Simulation summary

CuNi4O5 [C2/m]
functional: r2SCAN linear response, Monte Carlo
T_N (linear response): 376 K